{"compound": "Cu2HgO4", "space_group": "I41/amd", "system": "(105) surface, ending in O over HgO (out of HgO3), 2 Cu (out of 3 Cu) and HgO3, from the bulk band edges", "method": "HSE06", "valence band maximum below the vacuum level [eV]": 7.45}
{"compound": "barium iron selenide (Ba4Fe3Se10)", "space_group": "P2_1/c, monoclinic", "system": "(011) slab, Se termination above Ba and Se, from the bulk band edges", "method": "r2SCAN+rVV10", "valence band maximum below the vacuum level [eV]": 4.30}
{"compound": "barium iron tungsten oxide (Ba3Fe2WO9)", "space_group": "P6_3mc, hexagonal", "system": "(10-10) slab, BaO (out of Ba2FeWO2) termination above 2 O, BaFeWO (out of Ba2FeWO2) and 4 O, from the bulk band edges", "method": "r2SCAN+U", "valence band maximum below the vacuum level [eV]": 4.58}
{"compound": "WLiSbO6", "space_group": "Pbcn, orthorhombic", "system": "(130) slab, a half layer of O termination above a half layer of O and O, from the bulk band edges", "method": "HSE06", "valence band maximum below the vacuum level [eV]": 9.45}
{"compound": "ScVO8Se2", "space_group": "P2_1/c, monoclinic", "system": "(001) slab, O2Se termination above O, from the bulk band edges", "method": "r2SCAN", "valence band maximum below the vacuum level [eV]": 7.20}
{"compound": "InAlN2", "space_group": "Pmc21", "system": "(100) surface, ending in InN over AlN, from the bulk band edges", "method": "r2SCAN", "valence band maximum below the vacuum level [eV]": 5.12}
{"compound": "tetragonal CsPb2Cl5", "space_group": "I4/mcm", "system": "(102) surface, ending in Pb over 2 Cl, from the bulk band edges", "method": "r2SCAN+rVV10", "valence band maximum below the vacuum level [eV]": 6.61}
{"compound": "BaGeAs2O8", "space_group": "C2/m, monoclinic", "system": "(001) slab, a half layer of Ba termination above O, from the bulk band edges", "method": "r2SCAN", "valence band maximum below the vacuum level [eV]": 4.48}
{"compound": "Y3AsO6", "space_group": "Cmc2_1, orthorhombic", "system": "(010) slab, As termination above 2 O, O and 2 Y, from the bulk band edges", "method": "r2SCAN", "valence band maximum below the vacuum level [eV]": 4.50}
{"compound": "Ni3(BO3)2", "space_group": "Pnnm", "system": "(010) surface, ending in O over half a plane of B, 2 O and 3 Ni, from the bulk band edges", "method": "r2SCAN+U", "valence band maximum below the vacuum level [eV]": 8.25}
{"compound": "strontium tetraborate", "space_group": "Pmn2_1, orthorhombic", "system": "(100) slab, SrO termination above B, from the bulk band edges", "method": "HSE06", "valence band maximum below the vacuum level [eV]": 5.83}
{"compound": "C18H20N4NiO6", "space_group": "P-1, triclinic", "system": "(1-10) slab, H (out of H2O) termination above H, a half layer of C, C, H (out of CH), C, H, C (out of CH), H, a half layer of C, CO, H, HO (out of H2O) and N, from the bulk band edges", "method": "HSE06", "valence band maximum below the vacuum level [eV]": 5.80}